1. TaFeIr2 [I-4m2, tetragonal]: r2SCAN+rVV10 (remark: not the ground state; doubtful: it includes the strain energy of another functional's geometry) formation energy -0.41 eV/atom
2. WSn3S3Se5 [P3m1]: DFT-LDA formation energy -0.35 eV/atom